crystal  system  theory  remark  areal density of contacts between potassium in the film and nickel in the electrode [per nm²]  shortest K(film)–Ni(electrode) distance [Å]  average K(film)–Ni(electrode) contact distance [Å]  areal density of contacts between potassium in the film and lanthanum in the electrode [per nm²]  shortest K(film)–La(electrode) distance [Å]  average K(film)–La(electrode) contact distance [Å]
a shorted capacitor of tetragonal (P4mm) KNbO3 (001) between NiO2-ended LaNiO3(001) electrodes  17 cation planes thick, ending in KO, cubic perovskite LaNiO3 strained to fit the film, abrupt single-domain model, at the interface that the polarization points toward  r2SCAN+rVV10  not checked against measurements  25.4  3.31  3.31  6.3  3.56  3.56